First-principles data

r2SCAN gives a Zn atom (bonded to 4 O; 3.95 Å from the defect) at an O vacancy (charge +2; the missing O was bonded to 2 In and 1 Zn; nearest metals Zn at 2.4 Å, Zn at 2.8 Å, In at 2.9 Å, Ga at 3.9 Å and Zn at 4.0 Å) in reduced-density amorphous InGaZnO4 (ρ = 4.75 g cm⁻³) (remark: not checked against measurements; a learned potential made the glass; includes a lasting rearrangement of the glass; without the cell's charged background, about 0.2 eV higher per unit of positive charge; with the core hole its sign may differ) an initial-state Zn 1s binding energy relative to the average for zinc in the defect-free film of 0.31 eV and a Zn 1s BE shift (initial state only, same atom, defective minus pristine) of 0.23 eV.